Calculated properties

We ran r²SCAN on ScTiMo2C4 in Pnnm and found that its magnetic moment is 0.0 Bohr magnetons per atom.
When WRbB3O8 in P1, triclinic is calculated with r²SCAN, the magnetic moment is 0.0 Bohr magnetons per atom.
When W2InCsO8 in P-3, trigonal is calculated with r²SCAN, the magnetic moment is 0.0 Bohr magnetons per atom.
We ran r2SCAN+rVV10 on GaGeS3 in R-3 and found that its magnetic moment is 0.0 Bohr magnetons per atom.
When UCa3N4 in I4/mmm, tetragonal is calculated with r2SCAN+rVV10, the magnetic moment is 0.0 Bohr magnetons per atom.
We ran r2SCAN+rVV10 on Swarts reagent (SbF3) in P21/m, monoclinic and found that its magnetic moment is 0.0 Bohr magnetons per atom.
When Cu3Sr2O5 in Cmmm, orthorhombic is calculated with vdW-DF-cx, the magnetic moment is 0.0 Bohr magnetons per atom.
We ran r²SCAN on Tl3Sb in Fm-3m and found that its magnetic moment is 0.0 Bohr magnetons per atom.
We ran PBE on PdBaH3 in Pm-3m, cubic and found that its magnetic moment is 0.0 Bohr magnetons per atom.
We ran PBE on CdPdLu in P-62m, hexagonal and found that its magnetic moment is 0.0 Bohr magnetons per atom.
We ran r2SCAN+rVV10 on Hf2In3NCl2 in P-3m1, trigonal and found that its magnetic moment is 0.0 Bohr magnetons per atom.
When TcZrSc in P4/nmm, tetragonal is calculated with r2SCAN+rVV10, the magnetic moment is 0.0 Bohr magnetons per atom.
When NaHg2InO4 in C2/m is calculated with r²SCAN, the magnetic moment is 0.0 Bohr magnetons per atom.
When BaBiI in P4/nmm is calculated with r²SCAN, the magnetic moment is 0.0 Bohr magnetons per atom.
We ran PBE on Li4Si in I4/mmm, tetragonal and found that its magnetic moment is 0.0 Bohr magnetons per atom.
When PdGeSe in P213, cubic is calculated with r²SCAN, the magnetic moment is 0.0 Bohr magnetons per atom.